[r2SCAN] monoclinic As₃Mg₂PSn₂ in C2, #5: lattice thermal conductivity κa at 300 K from r2SCAN BTE calculations = 13.43 W/mK, component of the lattice thermal conductivity tensor along b at 300 K (DFT-r2SCAN, BTE) = 12.19 W/mK, c-axis lattice thermal conductivity at 300 K from the Boltzmann transport equation with r2SCAN = 12.01 W/mK, phonon mean free path at 50% cumulative lattice thermal conductivity at 300 K (BTE, r2SCAN) = 217.3 nm, isotope-pure κph at T = 300 K, averaged over directions (BTE, r2SCAN) = 13.07 W/mK, four-phonon (4ph) share of scattering among the phonons responsible for heat transport at 300 K from the Peierls–Boltzmann equation in r2SCAN = 9.0 %
[an optimally tuned hybrid (PBE-based, with a spin-orbit correction)] BeGeAs2 in I-42d: calculated lowest direct band gap minus fundamental band gap from the optimally tuned hybrid = 0.41 eV
[DD-RSH-CAM with spin-orbit coupling] wurtzite-kesterite Ag₂S₄SiZn: calculated minimum direct energy gap less the fundamental gap with the dielectric-dependent range-separated hybrid DD-RSH-CAM = 0.13 eV
[phonons alone in PBEsol, with the spins held in order, at 300 K] GdIr in Cmcm: phonon-limited electron MFP at 300 K = 21.7 nm, phonon-limited electrical resistivity at 300 K = 33.28 μΩ-cm